Crystal	Space group	Method	Result
Co2RhPd	P4/mmm	DFT (r2SCAN)	saturation magnetization 1.24 T; P(E<sub>F</sub>) -60 %
VMnCo<sub>2</sub>	P4/mmm, tetragonal	DFT (r2SCAN)	saturation magnetization 0.94 T; P(E<sub>F</sub>) -88 %
Fe<sub>7</sub>Co	P4/mmm, tetragonal	DFT (r2SCAN)	saturation magnetization 2.55 T; P(E<sub>F</sub>) -60 %
CsK2(CO3)2	C2/m	DFT (r2SCAN)	saturation magnetization 0.058 T; P(E<sub>F</sub>) -100 %
Cu<sub>2</sub>MnTi<sub>3</sub>S<sub>8</sub>	R-3m, rhombohedral	DFT (r2SCAN)	saturation magnetization 0.23 T; P(E<sub>F</sub>) 65 %
AcV3(BO3)4	R3	r²SCAN+U	saturation magnetization 0.33 T
C<sub>10</sub>H<sub>10</sub>N<sub>12</sub>NiO<sub>2</sub>	P2<sub>1</sub>/c, monoclinic	r²SCAN+rVV10	saturation magnetization 0.070 T
YMgCo<sub>2</sub>Ni<sub>2</sub>	Imm2, orthorhombic	DFT (r2SCAN)	saturation magnetization 0.46 T; P(E<sub>F</sub>) -14 %
VW<sub>2</sub>Te<sub>2</sub>Se<sub>4</sub>	P3m1, trigonal	r²SCAN+rVV10	saturation magnetization 0.057 T; P(E<sub>F</sub>) -100 %
FePt<sub>4</sub>Ag	P4/mmm, tetragonal	DFT (r2SCAN)	saturation magnetization 0.53 T; P(E<sub>F</sub>) -28 %
FeCo<sub>3</sub>B<sub>4</sub>	Pm, monoclinic	DFT (r2SCAN)	saturation magnetization 0.20 T; P(E<sub>F</sub>) -52 %
Zr<sub>3</sub>CrMn<sub>8</sub>	P1, triclinic	DFT (r2SCAN)	saturation magnetization 0.12 T; P(E<sub>F</sub>) 16 %
CrF<sub>3</sub>	R-3, rhombohedral	r²SCAN+U+rVV10	saturation magnetization 0.71 T
Cs2CuBr3Cl	Immm	r²SCAN+rVV10	saturation magnetization 0.051 T; P(E<sub>F</sub>) -79 %
VFe4Sn	F-43m	DFT (r2SCAN)	saturation magnetization 1.21 T; P(E<sub>F</sub>) 16 %
Fr<sub>2</sub>YbF<sub>4</sub>	I4/mmm, tetragonal	DFT (r2SCAN)	saturation magnetization 0.010 T
Cr<sub>4</sub>Ge<sub>2</sub>CN	P-3m1, trigonal	DFT (r2SCAN)	saturation magnetization 0.046 T; P(E<sub>F</sub>) -12 %
Na<sub>2</sub>YbMoO<sub>4</sub>(PO<sub>4</sub>)	Ibca, orthorhombic	DFT (r2SCAN)	saturation magnetization 0.064 T
K<sub>3</sub>BiPu<sub>3</sub>S<sub>8</sub>	R-3m, rhombohedral	r²SCAN+rVV10	saturation magnetization 0.39 T; P(E<sub>F</sub>) 100 %
Ni<sub>4</sub>Pt<sub>4</sub>Cu<sub>5</sub>	I4/m, tetragonal	DFT (r2SCAN)	saturation magnetization 0.29 T; P(E<sub>F</sub>) -67 %
Ag5Mn2Cl12	C2/m	r²SCAN+U	saturation magnetization 0.21 T; P(E<sub>F</sub>) 77 %
monoclinic CrLaO4	P2_1/c	r²SCAN+U	saturation magnetization 0.14 T
CeEuAl<sub>2</sub>O<sub>6</sub>	Imm2, orthorhombic	DFT (r2SCAN)	saturation magnetization 0.64 T; P(E<sub>F</sub>) -10 %
Na<sub>2</sub>CuP<sub>4</sub>O<sub>12</sub>	C2/c, monoclinic	r²SCAN+U	saturation magnetization 0.048 T